{"compound": "AlHSiO4", "space_group": "P2/m, monoclinic", "method": "GGA-PBE", "mass density [g/cm^3]": 3.81, "ΔE vs. competing phases [meV atom⁻¹]": 169, "cohesive energy Ec [eV per atom]": 5.58, "experiment": "AlHSiO4 (phase Egg, P21/c): density = 3.84 g/cm³"}
{"compound": "SrSi2O2N2", "space_group": "Cmc21, orthorhombic", "method": "GGA-PBE", "mass density [g/cm^3]": 3.80, "ΔE vs. competing phases [meV atom⁻¹]": 24, "cohesive energy Ec [eV per atom]": 5.95, "experiment": "SrSi2O2N2 (P1): density = 3.77 g/cm³ (Eu2+-activated phosphor)"}
{"compound": "RbGaSi3As4", "space_group": "Cm, monoclinic", "method": "r²SCAN", "mass density [g/cm^3]": 3.64, "cohesive energy Ec [eV per atom]": 3.54}
{"compound": "CaIBr", "space_group": "C2/m, monoclinic", "method": "r²SCAN+rVV10", "mass density [g/cm^3]": 3.41, "cohesive energy Ec [eV per atom]": 3.77}
{"compound": "La2Fe13Si4", "space_group": "C2/m, monoclinic", "method": "GGA-PBE", "mass density [g/cm^3]": 7.09, "ΔE vs. competing phases [meV atom⁻¹]": 77, "cohesive energy Ec [eV per atom]": 5.01, "N(EF) [per eV per atom]": 0.92}
{"compound": "LiMn2C2", "space_group": "I4/mmm, tetragonal", "method": "r²SCAN", "mass density [g/cm^3]": 4.00, "ΔE vs. competing phases [meV atom⁻¹]": 256, "cohesive energy Ec [eV per atom]": 4.48, "N(EF) [per eV per atom]": 0.36}
{"compound": "Rb2FeCl4", "space_group": "I4/mmm", "method": "r²SCAN+U", "mass density [g/cm^3]": 3.03, "ΔE vs. competing phases [meV atom⁻¹]": -11}
{"compound": "CrRuCl6", "space_group": "P-62m, hexagonal", "method": "r²SCAN+U", "mass density [g/cm^3]": 3.01, "ΔE vs. competing phases [meV atom⁻¹]": 26}